DFT results

| Formula | Symmetry | System | Theory | Remark | Result |
|---|---|---|---|---|---|
| fluorite calcium fluoride | - | pair made of La on the Ca site and a vacant Ca site, charge -1, atom: F with 3 Ca at 2.24 to 2.25 Å, 2.6 Å from the defect | PBEsol ΔSCF on r2SCAN geometries | such values missed their lab check, which had only other elements | F 1s core-level shift relative to the perfect crystal -1.14 eV |
| Ir(111) slab with a p(2×2) array of O adatoms in threefold fcc positions (¼ monolayer) | - | F atom (in F2S; bonded to S; one of 2 alike) of reacted SF4 (split into F2OS (with O from the slab, on Ir) and 2 × F (on Ir)), coverage = 0.98/nm2 | r2SCAN ΔSCF on r2SCAN+rVV10 geometries | not checked against measurements; other products may be lower | ΔE$_B$(F 1s) + Φ(adsorbate-free surface), relative to the average over 4 F bonded to S in gaseous SF$_4$ -2.33 eV; initial-state part of the F 1s shift (relative to F bonded to S in gaseous SF4, a mean over 4 such atoms, after adding the adsorbate-free surface's work function) 0.47 eV; final-state (screening) part of the F 1s shift (relative to F bonded to S in gaseous SF4, a mean over 4 such atoms, after adding the adsorbate-free surface's work function) -2.80 eV |
| hydroxylated (1$\bar{1}$02) surface of α-Al$_2$O$_3$ with OH coverages of 4.1 nm⁻² (terminal) and 4.1 nm⁻² (bridging) | - | F atom (bonded to Al of the surface; accepting 2 H bonds from O) of reacted HF (split into F (on Al) and H (on O)), coverage = 0.82/nm2 | r2SCAN ΔSCF on r2SCAN+rVV10 geometries | not checked against measurements; other products may be lower | F 1s XPS chemical shift referenced to the F atom bonded to H in the free HF molecule -4.44 eV; initial-state term of ΔE$_B$(F 1s) relative to F attached to H in HF gas -1.61 eV; final-state term of ΔBE(F 1s) vs. gas-phase HF (reference F bonded to H) -2.83 eV |
| HfO$_2$ (amorphous, 6.7 surface OH per nm²) | - | F atom (bonded to Ti; accepting an H bond from O; one of 3 alike) of intact adsorbed TiF4, coverage = 0.84/nm2 | r2SCAN ΔSCF on r2SCAN+rVV10 geometries | not checked against measurements; one small patch, and a learned potential made the glass; partly dissociated, with a bond stretched by over 18%; a bond of the surface opens | F 1s XPS chemical shift referenced to the F atom bonded to Ti in the free TiF$_4$ molecule -3.37 eV; initial-state term of ΔE$_B$(F 1s) relative to F attached to Ti in TiF$_4$ gas -1.98 eV; final-state term of ΔBE(F 1s) vs. gas-phase TiF$_4$ (reference F bonded to Ti) -1.39 eV |
| OH/H-terminated Si$_{0.5}$Ge$_{0.5}$(100) (OH on Si and H on Ge of each dimer, alternating sides along the row) | - | F atom (in C5H2F6O2; bonded to C; one of 6 alike) of reacted hexafluoroacetylacetone (enol) (inserted into a surface Ge-Si bond), coverage = 0.82/nm2 | r2SCAN ΔSCF on r2SCAN+rVV10 geometries | not checked against measurements; one random arrangement of the alloy; other products may be lower | core-level F 1s binding-energy shift relative to F bonded to C in gaseous Hhfac, a mean over 6 such atoms -2.08 eV; initial-state part of the F 1s shift (relative to F bonded to C in gaseous Hhfac, a mean over 6 such atoms) -1.00 eV; final-state (screening) part of the F 1s shift (relative to F bonded to C in gaseous Hhfac, a mean over 6 such atoms) -1.08 eV |
| 4H-silicon carbide | - | pair made of a C-on-Si antisite defect and F on the C site, 4H polytype, charge -1, on the C site with 4 Si at 1.88 to 1.90 Å and the Si site with 4 C at 1.89 to 1.90 Å, atom: F with 1 Si at 1.62 Å, part of the defect | r2SCAN ΔSCF | such values missed their lab check, which had only other elements | F 1s core-level binding energy shift relative to substitutional F on the C site in charge state +1 -2.18 eV; initial-state F 1s binding-energy shift with respect to the F_C defect with charge +1 -2.28 eV; final-state relaxation contribution to the F 1s BE shift (reference: F on the C sublattice at charge +1) 0.10 eV |
| ordered Hf$_{0.5}$Zr$_{0.5}$O$_2$ | No. 7 | pair made of F on the O site and Y on the Zr site, polar orthorhombic phase, Hf and Zr in alternate (001) planes, charge 0, on the O site with 2 Zr at 2.04 to 2.16 Å and 1 Hf at 2.13 Å, atom: F with 1 Hf at 2.17 Å, 1 Y at 2.20 Å, 1 Zr at 2.26 Å and 6 O at 2.41 to 2.79 Å, part of the defect | r2SCAN ΔSCF | such values missed their lab check, which had only other elements | F 1s core-level binding energy shift relative to substitutional F on the O site in charge state +1 -0.14 eV; initial-state F 1s binding-energy shift with respect to the F_O defect with charge +1 -0.24 eV; final-state relaxation contribution to the F 1s BE shift (reference: F on the O sublattice at charge +1) 0.10 eV |
| bare GaN (10$\bar{1}$0) substrate | - | F atom (bonded to Xe) of intact adsorbed XeF2, coverage = 1.01/nm2 | HSE06 ΔSCF on r2SCAN+rVV10 geometries | not checked against measurements; at best metastable, as a reacted form is lower; less sure, as electrons probably drifted into a level that the hole pulls down | F 1s XPS chemical shift referenced to the F atom bonded to Xe in the free XeF$_2$ molecule -2.63 eV |
| bare m-ZrO$_2$($\bar{1}$11) surface | - | F atom (bonded to W; F-W 1.85 Å) of intact adsorbed WF6, coverage = 0.75/nm2 | PBEsol ΔSCF on r2SCAN+rVV10 geometries | not checked against measurements; at best metastable, as a reacted form is lower; less sure, as electrons probably drifted into a level that the hole pulls down | F 1s XPS chemical shift referenced to the F atom bonded to W in the free WF$_6$ molecule -2.78 eV |
| bare MgO (100) substrate | - | F atom (in C4F5; bonded to C, and to Mg of the surface; one of 2 alike) of reacted hexafluorobutadiene (split into C4F5 (on Mg and O) and F (on Mg)), coverage = 0.71/nm2 | HSE06 ΔSCF on r2SCAN+rVV10 geometries | not checked against measurements; other products may be lower | F 1s core-electron binding-energy shift relative to molecular C$_4$F$_6$ in the gas phase, F bound to C at 1.35 Å -2.39 eV |
| hydroxylated ZnO(10$\bar{1}$0) surface of wurtzite with 3.0 terminal OH, 3.0 bridging OH and 3.0 H$_2$O molecules per nm² | - | F atom (in F5W; bonded to W; accepting an H bond from O; one of 4 alike) of the adsorbed product of the step O-H* + WF6 → O-WF5* + HF, coverage = 0.75/nm2 | PBEsol ΔSCF on r2SCAN+rVV10 geometries | not checked against measurements; the product may have lower forms; less sure, as electrons probably drifted into a level that the hole pulls down | F 1s XPS chemical shift referenced to the F atom bonded to W in the free WF$_6$ molecule -2.73 eV |
| clean (101)-oriented anatase-type TiO$_2$ surface | - | F atom (bonded to C; one of 2 alike) of intact adsorbed CHF3, coverage = 0.86/nm2 | HSE06 ΔSCF on r2SCAN+rVV10 geometries | not checked against measurements | F 1s XPS chemical shift referenced to the F atom bonded to C in the free CHF$_3$ molecule -0.82 eV |
| bare NiSi(010), in the setting Pnma, whose b is the shortest axis | - | F atom (bonded to S; one of 3 alike) of intact adsorbed SF4, coverage 0.89 per nm² | PBEsol ΔSCF on r2SCAN+rVV10 geometries | not checked against measurements; the thin slab distorts; the surface is metastable, as it has a lower form; at best metastable, as a reacted form is lower | ΔE$_B$(F 1s) + Φ(adsorbate-free surface), relative to the average over 3 F bonded to S in gaseous SF$_4$ -4.44 eV |
| adsorbate-free Cu(111) | - | F atom (bonded to Ta; F-Ta 1.84 Å) of intact adsorbed TaF5, coverage = 1.14/nm2 | PBEsol ΔSCF on r2SCAN+rVV10 geometries | not checked against measurements; a charge-transfer final state, so the main line may lie higher | ΔE$_B$(F 1s) + Φ(adsorbate-free surface), relative to the average over 5 F bonded to Ta in gaseous TaF$_5$ -2.56 eV |
| cubic yttrium oxide | No. 206 | pair made of F on the O site and Ge on the Y site, charge +2, on the Y site with 6 O at 2.25 to 2.33 Å, atom: F with 3 Y at 2.26 to 2.32 Å, 4 O at 2.77 to 2.91 Å and 1 Ge at 2.89 Å, part of the defect | r2SCAN ΔSCF | such values missed their lab check, which had only other elements | F 1s core-level binding energy shift relative to substitutional F on the O site in charge state +1 -0.21 eV; initial-state F 1s binding-energy shift with respect to the F_O defect with charge +1 -0.23 eV; final-state relaxation contribution to the F 1s BE shift (reference: F on the O sublattice at charge +1) 0.02 eV |
| bare C54-TiSi2(001) | - | F atom (bonded to C; one of 2 alike) of intact adsorbed CF3, coverage 0.64 per nm² | RPBE ΔSCF on r2SCAN+rVV10 geometries | not checked against measurements; the thin slab distorts; the surface is metastable, as it has a lower form | F 1s binding energy shift relative to F bonded to H in gas-phase HF (work function of the adsorbate-free surface added) -2.73 eV |